BaSr2CuF8 [P-1]
functional: r2SCAN
electron effective mass m*: 48.00 m_0

C10H10Br2Cl6N2Sn [P2_1/c]
functional: r²SCAN+rVV10
electron effective mass m*: 2.20 m_0

C13H14O3S [P-1]
functional: r²SCAN+rVV10
electron effective mass m*: 3.40 m_0

Rb2LiVF6 [Fm-3m]
functional: r²SCAN+U
electron effective mass m*: 38.00 m_0

scandium digermanate [Fd-3m]
functional: r2SCAN
electron effective mass m*: 2.40 m_0

TiICl2 [P-1]
functional: r²SCAN+U+rVV10
electron effective mass m*: 5.80 m_0

C5H5F3N2O3 [P2_1/c]
functional: r²SCAN+rVV10
electron effective mass m*: 4.90 m_0

Na2HoIO6 [P2_1/c]
functional: r2SCAN
electron effective mass m*: 0.71 m_0

Li3FeH7 [Cm]
functional: r2SCAN
electron effective mass m*: 1.50 m_0

Cs4OF2 [Pbam]
functional: r²SCAN+rVV10
electron effective mass m*: 0.45 m_0

C12H12N6O4 [P-1]
functional: r²SCAN+rVV10
electron effective mass m*: 2.10 m_0

KAuS [Cmcm]
functional: r²SCAN+rVV10
electron effective mass m*: 0.46 m_0

DyYN2 [P4/mmm]
functional: r2SCAN
electron effective mass m*: 0.20 m_0

Li2(N2H4)(BH4)2 [P212121]
functional: r²SCAN+rVV10
electron effective mass m*: 2.00 m_0

C16H13ClO3S [P-1]
functional: r²SCAN+rVV10
electron effective mass m*: 10.00 m_0

SbOBr [C2/m]
functional: r²SCAN+rVV10
electron effective mass m*: 0.45 m_0

BiGaTeO6 [P-31c]
functional: r2SCAN
electron effective mass m*: 0.50 m_0

C5H6N2O4 [C2/c]
functional: r²SCAN+rVV10
electron effective mass m*: 5.60 m_0

AgIn3As2Te2 [P-4m2]
functional: HSE06+SOC
electron effective mass m*: 0.05 m_0

Rb3Sr2SbO6 [C2/m]
functional: r2SCAN
electron effective mass m*: 0.41 m_0

CaCuV2O7 [P2/c]
functional: r2SCAN
electron effective mass m*: 16.00 m_0

CaIn2I2Br2 [C2/m]
functional: r²SCAN+rVV10
electron effective mass m*: 0.55 m_0

pyrochlore Y2Ti2O7 [Fd-3m]
functional: r2SCAN
electron effective mass m*: 1.20 m_0

Rb3AsO4 [Pnma]
functional: r2SCAN
electron effective mass m*: 0.46 m_0

La2Ta3O8S2 [Pnnm]
functional: r2SCAN
electron effective mass m*: 3.60 m_0

K2CuSb [Cmcm]
functional: r²SCAN+rVV10
electron effective mass m*: 0.44 m_0

C7H8OS2 [Pca21]
functional: r²SCAN+rVV10
electron effective mass m*: 5.40 m_0

Pb2VO2(SeO3)2Cl [P21]
functional: r2SCAN
electron effective mass m*: 2.30 m_0

NaCaP3O9 [P-1]
functional: r2SCAN
electron effective mass m*: 0.53 m_0

Cu10Zn2Sb4S13 [I-42m]
functional: r2SCAN
electron effective mass m*: 0.77 m_0

Mg2V3O8 [C2/m]
functional: r²SCAN+U
electron effective mass m*: 4.30 m_0

Zn2Br3Cl [Pmm2]
functional: r²SCAN+rVV10
electron effective mass m*: 0.32 m_0